Calculated properties

| crystal | symmetry | case | theory | remark | result |
|---|---|---|---|---|---|
| Y2TeS | R3m | (11-20) surface, 5.9 Å film | DFT-PBEsol | - | DOS within ~0.2 eV of EF 0.656 states/eV per atom |
| Ag3Co5 | Imm2, #44 | (100) face, 6.6 Å film | DFT-PBEsol | - | surface energy σ 1.7 J/m^2 |
| TiCoScSi2 | C2/m, #12 | - | HSE12s | - | DOS within ~0.4 eV of EF 0.317 states/eV per atom |
| SnRhZrLi | F-43m, #216 | (110) face, 6.8 Å film | HISS+SOC | - | E_vac − E_CBM 3.1 eV |
| Pb2YSbO6 | C2/m, #12 | neutral missing antimony atom (V(Sb)), 40-atom cell | DFT-HSE06 | - | calculated widest gap in the density of states around EF 1.529 eV; calculated HOMO-LUMO gap 0.000 eV |
| In2KF7 | Cmmm, #65 | - | DFT-HSE06 | - | formation energy -2.7 eV per atom |
| Pt2Se3Te | P2/m, #10 | nanosheet, 2 layers | optB88-vdW | - | vacuum work function 4.9 eV |
| Ga2In4Se5S | P3m1, #156 | neutral sulfur on the selenium site (S(Se)) (site 2 of 5), 36-atom cell, from the pure elements | rVV10 | - | E_f -0.3 eV |
| PdNb2S6 | C2/m, #12 | - | r2SCAN+SOC | - | DOS within ~0.4 eV of EF 0.138 states/eV per atom |
| NiCu3AuZr | R3m, #160 | - | DFT-r2SCAN | doubtful: the average over energy may be far from the value at the Fermi level itself, and can even change the other way | DOS within ~0.4 eV of EF 0.469 states/eV per atom |
| Co2ThP2 | P4/nmm, #129 | - | DFT-r2SCAN | - | DOS within ~0.2 eV of EF 0.292 states/eV per atom; spin polarization near EF 18.73 %; maximum local spin moment 0.851 μ_B |
| Zn3PdSr4 | Pmm2, #25 | aluminum on the zinc site (Al(Zn)) (site 3 of 3), 1 in 12 | DFT-r2SCAN | - | a-axis lattice constant 4.540 angstrom; b 4.546 angstrom; c 11.81 angstrom; mean dopant-site bond length (CN = 2) 2.652 angstrom; lattice volume change on a per-atom basis 0.549 % |